First-principles data

compound	symmetry	functional	result
CsCl-type IrYb	-	r²SCAN	average net Bader charge per Yb atom 1.47 e; average net Bader charge per Ir atom -1.47 e
HfNaSe4V	Cm, No. 8	r2SCAN+rVV10	average net Bader charge per Na atom 0.86 e; average net Bader charge per Hf atom 2.10 e; average net Bader charge per V atom 1.42 e; average net Bader charge per Se atom -1.09 e